{"compound": "wurtzite-stannite Cu2MgSiS4", "method": "AMSET without the carriers' screening of phonons (r²SCAN's bands fitted to HSE06's, with spin-orbit coupling)", "POP share of the total electron scattering rate at 600 K (pure crystal) [%]": 91, "AMSET n-type PF_best/PF_worst at 600 K and the optimal doping for the best axis": 8.9, "(S²σ)_max along the best-performing axis (n-type, T = 600 K, AMSET) [μW/(cm K²)]": 20.5, "AMSET n-type conductivity at 600 K for n = 10¹⁹ cm⁻³ [S/cm]": 69, "AMSET-calculated mobility at 600 K for an electron concentration of 10¹⁹ cm⁻³ [cm2/V·s]": 43}
{"compound": "BaLaCuTe3", "space_group": "Pnma", "method": "AMSET without the carriers' screening of phonons (r²SCAN's bands fitted to HSE06's, with spin-orbit coupling)", "POP share of the total electron scattering rate at 600 K (pure crystal) [%]": 98, "AMSET n-type PF_best/PF_worst at 600 K and the optimal doping for the best axis": 3.9, "(S²σ)_max along the best-performing axis (n-type, T = 600 K, AMSET) [μW/(cm K²)]": 7.2, "AMSET n-type conductivity at 600 K for n = 10¹⁹ cm⁻³ [S/cm]": 24, "AMSET-calculated mobility at 600 K for an electron concentration of 10¹⁹ cm⁻³ [cm2/V·s]": 15}
{"compound": "LaRhSe3", "space_group": "Pnma", "method": "AMSET without the carriers' screening of phonons (r²SCAN's bands fitted to HSE06's, with spin-orbit coupling)", "POP share of the total electron scattering rate at 600 K (pure crystal) [%]": 97, "AMSET n-type PF_best/PF_worst at 600 K and the optimal doping for the best axis": 2.2, "(S²σ)_max along the best-performing axis (n-type, T = 600 K, AMSET) [μW/(cm K²)]": 43.7, "AMSET n-type conductivity at 600 K for n = 10¹⁹ cm⁻³ [S/cm]": 29, "AMSET-calculated mobility at 600 K for an electron concentration of 10¹⁹ cm⁻³ [cm2/V·s]": 18}
{"compound": "BaGa2SiSe6", "space_group": "P1", "method": "AMSET without the carriers' screening of phonons (r²SCAN's bands fitted to HSE06's, with spin-orbit coupling)", "POP share of the total electron scattering rate at 600 K (pure crystal) [%]": 95, "AMSET n-type PF_best/PF_worst at 600 K and the optimal doping for the best axis": 2.2, "(S²σ)_max along the best-performing axis (n-type, T = 600 K, AMSET) [μW/(cm K²)]": 8.6, "AMSET n-type conductivity at 600 K for n = 10¹⁹ cm⁻³ [S/cm]": 14, "AMSET-calculated mobility at 600 K for an electron concentration of 10¹⁹ cm⁻³ [cm2/V·s]": 8}
{"compound": "half-Heusler ScRhTe", "method": "AMSET without the carriers' screening of phonons (r²SCAN's bands fitted to HSE06's, with spin-orbit coupling)", "POP share of the total electron scattering rate at 600 K (pure crystal) [%]": 94, "AMSET n-type PF_best/PF_worst at 600 K and the optimal doping for the best axis": 1.0, "(S²σ)_max along the best-performing axis (n-type, T = 600 K, AMSET) [μW/(cm K²)]": 63.9, "AMSET n-type conductivity at 600 K for n = 10¹⁹ cm⁻³ [S/cm]": 75, "AMSET-calculated mobility at 600 K for an electron concentration of 10¹⁹ cm⁻³ [cm2/V·s]": 47}
{"compound": "Ba3AsP2", "space_group": "P-62m", "method": "AMSET without the carriers' screening of phonons (r²SCAN's bands fitted to HSE06's, with spin-orbit coupling)", "POP share of the total electron scattering rate at 600 K (pure crystal) [%]": 95, "AMSET n-type PF_best/PF_worst at 600 K and the optimal doping for the best axis": 64.4, "(S²σ)_max along the best-performing axis (n-type, T = 600 K, AMSET) [μW/(cm K²)]": 25.3, "AMSET n-type conductivity at 600 K for n = 10¹⁹ cm⁻³ [S/cm]": 28, "AMSET-calculated mobility at 600 K for an electron concentration of 10¹⁹ cm⁻³ [cm2/V·s]": 17}
{"compound": "chalcopyrite LiGaTe2", "method": "AMSET without the carriers' screening of phonons (r²SCAN's bands fitted to HSE06's, with spin-orbit coupling)", "POP share of the total electron scattering rate at 600 K (pure crystal) [%]": 88, "AMSET n-type PF_best/PF_worst at 600 K and the optimal doping for the best axis": 1.8, "(S²σ)_max along the best-performing axis (n-type, T = 600 K, AMSET) [μW/(cm K²)]": 16.5, "AMSET n-type conductivity at 600 K for n = 10¹⁹ cm⁻³ [S/cm]": 15, "AMSET-calculated mobility at 600 K for an electron concentration of 10¹⁹ cm⁻³ [cm2/V·s]": 9}
{"compound": "K2AuP", "space_group": "Cmcm", "method": "AMSET without the carriers' screening of phonons (r²SCAN's bands fitted to HSE06's, with spin-orbit coupling)", "POP share of the total electron scattering rate at 600 K (pure crystal) [%]": 98, "AMSET n-type PF_best/PF_worst at 600 K and the optimal doping for the best axis": 16.5, "(S²σ)_max along the best-performing axis (n-type, T = 600 K, AMSET) [μW/(cm K²)]": 10.9, "AMSET n-type conductivity at 600 K for n = 10¹⁹ cm⁻³ [S/cm]": 28, "AMSET-calculated mobility at 600 K for an electron concentration of 10¹⁹ cm⁻³ [cm2/V·s]": 18}
{"compound": "Ag2CdSnS4", "space_group": "Pmn21", "method": "AMSET without the carriers' screening of phonons (r²SCAN's bands fitted to HSE06's, with spin-orbit coupling)", "POP share of the total electron scattering rate at 600 K (pure crystal) [%]": 93, "AMSET n-type PF_best/PF_worst at 600 K and the optimal doping for the best axis": 1.1, "(S²σ)_max along the best-performing axis (n-type, T = 600 K, AMSET) [μW/(cm K²)]": 4.2, "AMSET n-type conductivity at 600 K for n = 10¹⁹ cm⁻³ [S/cm]": 120, "AMSET-calculated mobility at 600 K for an electron concentration of 10¹⁹ cm⁻³ [cm2/V·s]": 75}
{"compound": "Ga4GeSb2Se", "space_group": "I-4", "system": "temperature: 600, bands: hse06, carriers: electrons, doping: 19", "method": "AMSET without the carriers' screening of phonons (r²SCAN's bands fitted to HSE06's, with spin-orbit coupling)", "POP share of the total electron scattering rate at 600 K (pure crystal) [%]": 84, "polar optical phonon scattering rate of electrons in the pure crystal at 600 K [per ps]": 15.8, "AMSET n-type conductivity at 600 K for n = 10¹⁹ cm⁻³ [S/cm]": 626, "Seebeck coefficient calculated with AMSET at 600 K and an electron concentration of 10¹⁹ cm⁻³ [μV K⁻¹]": -225}
{"compound": "BaCu2GeS4", "space_group": "P3121", "method": "AMSET without the carriers' screening of phonons (r²SCAN's bands fitted to HSE06's, with spin-orbit coupling)", "POP share of the total electron scattering rate at 600 K (pure crystal) [%]": 95, "AMSET n-type PF_best/PF_worst at 600 K and the optimal doping for the best axis": 1.1, "(S²σ)_max along the best-performing axis (n-type, T = 600 K, AMSET) [μW/(cm K²)]": 8.6, "AMSET n-type conductivity at 600 K for n = 10¹⁹ cm⁻³ [S/cm]": 38, "AMSET-calculated mobility at 600 K for an electron concentration of 10¹⁹ cm⁻³ [cm2/V·s]": 24}
{"compound": "ordered AgInSe0.5S1.5", "space_group": "C2", "method": "AMSET without the carriers' screening of phonons (r²SCAN's bands fitted to HSE06's, with spin-orbit coupling)", "POP share of the total electron scattering rate at 600 K (pure crystal) [%]": 92, "AMSET n-type PF_best/PF_worst at 600 K and the optimal doping for the best axis": 1.1, "(S²σ)_max along the best-performing axis (n-type, T = 600 K, AMSET) [μW/(cm K²)]": 4.7, "AMSET n-type conductivity at 600 K for n = 10¹⁹ cm⁻³ [S/cm]": 156, "AMSET-calculated mobility at 600 K for an electron concentration of 10¹⁹ cm⁻³ [cm2/V·s]": 97}
{"compound": "ordered ZnTe0.125Se0.875", "space_group": "F-43m", "method": "AMSET without the carriers' screening of phonons (r²SCAN's bands fitted to HSE06's, with spin-orbit coupling)", "POP share of the total electron scattering rate at 600 K (pure crystal) [%]": 97, "AMSET n-type PF_best/PF_worst at 600 K and the optimal doping for the best axis": 1.0, "(S²σ)_max along the best-performing axis (n-type, T = 600 K, AMSET) [μW/(cm K²)]": 4.4, "AMSET n-type conductivity at 600 K for n = 10¹⁹ cm⁻³ [S/cm]": 184, "AMSET-calculated mobility at 600 K for an electron concentration of 10¹⁹ cm⁻³ [cm2/V·s]": 115}